Computed values

tetragonal Cs3TeF8 (I-42m) / r2SCAN meta-GGA / shortest Te–F bond length 2.07 angstrom / shortest Cs–F bond length 2.93 angstrom